Simulation summary

## slab of hexagonal wurtzite GaN(0001) in contact on both sides with the (0001) surface of short-circuited cobalt electrodes, 8 cation planes thick, hcp Co strained to fit the film, abrupt single-domain model
RPBE on r²SCAN+rVV10 geometries results
remark: not checked against measurements; an electrode reconstructed
out-of-plane internal field E_int in the film (positive if parallel to the polarization): 2.6 MV/cm

## Zn and Zr co-doped wurtzite AlN (8.33% and 8.33% of cation sites, respectively), film orientation (0001), +2% biaxial strain, single quasi-random Al40Zn4Zr4N48 supercell, mono-domain
DFT-LDA results
remark: not checked against measurements
elastic constant C11: 325 GPa
elastic constant C12: 125 GPa
elastic constant C13: 119 GPa
elastic constant C33: 253 GPa
elastic constant C44: 109 GPa

## gas-phase dissociative electron attachment e⁻ + BMe2(NMe2) → BMe(NMe2) + CH3⁻
PBE0-D3(BJ)//ωB97X-D3(BJ) results
remark: not checked against measurements
thermochemical threshold at 0 K: 4.28 eV

## aqueous cleavage of the Si-N bond of Si(NH2)3-N(SiH3)2 (a cluster model of silicon nitride) by acetic acid, explicit solvation by 3 further H2O, 1 mol dm⁻³ etchant, by an associative mechanism
LC-ωPBE-D3(BJ)/SMD//B3LYP-D4 results
remark: this method missed its lab check; probably overstates the barrier, as another protonated group would leave first; ωB97M-V's Si-N barriers are far below those from measured etch rates
activation free energy at 25 °C (largest rise from the reactants or any earlier minimum): 112.2 kJ/mol
decadic logarithm of the Eyring–Polanyi rate per bond in s⁻¹ at 25 °C with etchant at 1 mol dm⁻³: -6.9

## gaseous SeH(OMe), name: hydrido(methoxo)selenium
ωB97M-V without VV10//ωB97X-D3(BJ) results
remark: not checked against measurements
rotationally averaged electronic polarisability in the static limit: 7.09 Å³

## α-quartz SiO2 (P3_221, #154), vacancy on the Si sublattice (V_Si), total magnetic moment 1 μB for q = -1 and 0 μB for q = -2, metastable configuration at q = -2
HISS results
remark: one charge is never the lowest (negative U); one vibration describes it poorly; such values missed their lab check
SHR in charge state -1, from the geometry of charge state -2: 55
effective phonon energy at charge -1, -1/-2 configuration coordinate: 22 meV
SHR in charge state -2, from the geometry of charge state -1: 60
effective phonon energy at charge -2, -1/-2 configuration coordinate: 21 meV
emission linewidth at 0 K for electron capture by the -1 charge state: 0.59 eV
emission linewidth at 0 K for hole capture by the -2 charge state: 0.56 eV

## an extra Sb atom in hydrogenated amorphous silicon carbonitride (SiCN:H) with 39% H, charge -1, mean over cells' lowest sites
r²SCAN results
remark: the glass is a bond-switching model
Bader charge on the Sb atom: -0.04 e
M_tot: 0 Bohr magnetons

## ring opening of adsorbed cyclo[CCCHCHCHCH] to CCHCHCHCHC* on Mo(110)
optB88-vdW//rev-vdW-DF2 results
remark: not checked against measurements
energy change of the surface reaction, each species adsorbed on its own: -0.37 eV

## a-InGaZnO (In:Ga:Zn = 2:1:3), In atom (neighbours O at 2.03, 2.10, 2.30 and 2.44 Å; nearest metal In at 2.99 Å; 1.72 Å from the defect) with the most spin in its sphere at an O vacancy holding one H (charge 0; as H on metal; the missing O was bonded to 2 In, 1 Ga and 1 Zn; nearest metals In at 1.7 Å, In at 1.8 Å, Ga at 2.5 Å, Zn at 2.6 Å and Zn at 3.2 Å)
HSE06 on r²SCAN geometries results
remark: a learned potential made the glass; this form is never the stable one in HSE06
s contribution to the local spin moment in the PAW sphere: 0.084 electrons
np↑ − np↓ within the atomic PAW sphere: 0.087 electrons
d component of the site-projected spin magnetisation (PAW sphere): 0.014 electrons

## amorphous Ga-Zn oxide (Ga:Zn = 5:1), H atom (neighbours Ga at 1.60 Å (which has 3 O), Zn at 1.84 Å (3 O); nearest O at 2.58 and 2.60 Å) at an O vacancy holding one H (charge +1; as H on metal; the missing O was bonded to 2 Ga and 2 Zn; nearest metals Ga at 1.9 Å, Zn at 2.0 Å, Zn at 2.3 Å, Ga at 2.4 Å and Ga at 3.2 Å)
r²SCAN results
remark: such values missed their lab check, which had only other elements; a learned potential made the glass
C_Q (e²qQ/h) of ²H: 0.087 MHz
asymmetry ηQ of the quadrupole coupling tensor: 0.02

## Si-doped polar orthorhombic HfO2 (Pca2₁) with Si on 6.25% of cation sites, cell and ions relaxed to zero stress, single Hf30Si2O64 SQS cell
r²SCAN results
remark: not checked against measurements
mean optical dielectric constant: 4.61

## P⁺ production in the gas phase through e⁻ + PCl → P⁺ + Cl + 2e⁻
r²SCAN-D4//ωB97X-D3(BJ) results
remark: not checked against measurements
thermochemical threshold at 0 K: 14.12 eV

## the gas-phase dissociative electron attachment e⁻ + InH3(NHMe2) → InH2(NHMe2) + H⁻
r²SCAN-D4//ωB97X-D3(BJ) results
remark: not checked against measurements
thermochemical threshold at 0 K: 2.38 eV

## vacancy of W beside an adatom of H in free-standing monolayer 2H-WS2
HSE results
remark: such sites, shapes and spins missed their lab check
total spin moment, charge state +1: 0.0 Bohr magnetons
nearest-neighbour H–S distance in charge state +1: 1.35 Å
H atom height h relative to the outer atomic plane of the sheet at charge +1: 1.13 Å
H Bader charge, charge state +1: 0.03 e
total spin moment, charge state 0: 1 Bohr magnetons
nearest-neighbour H–S distance in charge state 0: 1.35 Å

## gas-phase reaction Al(dmap)(CH3)2 → Al(CH3N(CH2)CH2CH(CH3)O)(CH3) + CH4, dmap: 1-dimethylamino-2-propoxide
transition-state theory on ωB97M-V//PBE0-D3(BJ) with Lindemann falloff results
remark: this method missed its lab check on main-group rates
log10(k_uni/s⁻¹) at 300 °C, 100 Pa N2 buffer gas: -9.7

## gas-phase dissociation CuCp(C2H4)⁻ (rearranged) → Cu(C2H4) + Cp⁻
ωB97M-V//ωB97X-D3(BJ) results
remark: not checked against measurements; the ion is at best metastable; a dipole-bound anion wouldn't show in this basis
energy of dissociation at 0 K: 1.79 eV

## H-passivated Si(100)-2×1 with each dimer atom bonded to one H, reaction Mo(CO)6 → Mo(CO)5* + CO, surface cell area 1.18 nm², p = 10 Pa
transition-state theory on HSE06-D3(BJ)//r²SCAN+rVV10 results
remark: not checked against measurements
Ea,des of the gaseous product at 250 °C (Arrhenius): 0.15 eV
base-10 logarithm of the product desorption rate constant in s⁻¹ at 250 °C: 12.6

## bixbyite In2O3 (Ia-3, #206), substitutional Ni impurity at the In site (Ni_In), In(S6) site, q = +1
r²SCAN results
Ni off-site displacement Δr: 0.00 Å

## wurtzite GaN doped with 16.7% In on the cation sites, (0001) film, +2% epitaxial strain, one Ga40In8N48 SQS supercell
DFT-LDA results
remark: the same calculation in r2SCAN+rVV10 missed its lab check
ion-clamped dielectric constant perpendicular to c: 6.27
electronic dielectric constant along [0001]: 6.31

## a-InGaZnO (In:Ga:Zn = 2:1:1), In atom (bonded to 5 O at 2.02 to 2.15 Å), defect-free, melt-quenched sample 7
r²SCAN results
remark: such values missed their lab check, which had only other elements; a learned potential made the glass
¹¹⁵In NMR quadrupolar coupling parameter C_Q: -50 MHz
asymmetry ηQ of the quadrupole coupling tensor: 0.86

## Σ55 (756)[11-2] symmetric tilt grain boundary in fcc Cu
LAK + Landauer transport results
remark: the same calculation in r2SCAN missed its lab check
Sharvin-corrected specific resistance: 0.177 fΩ m²
1 − T̄ (T̄ = mean electron transmission probability): 16.5 %
Landauer conductance per unit area: 0.9318 ×10¹⁵ S/m²

## gaseous Mg(O2CH)2, name: bis(formato)magnesium
ωB97M-V//ωB97X-D3(BJ) results
remark: not checked against measurements
IE_v: 11.65 eV
IE_ad (rearranged cation structure): 10.47 eV

## reaction cyclo[CCCHCHCH]* → CHCHCHCC* on Al-terminated θ-CuAl2(001)
rev-vdW-DF2 results
remark: not checked against measurements; the surface itself rearranges
energy change of the surface reaction, each species adsorbed on its own: 0.75 eV

## gaseous Rh(CO)3(NO), name: tricarbonyl(nitrosyl)rhodium
ωB97M-V without VV10//ωB97X-D3(BJ) results
dipole moment: 0.26 D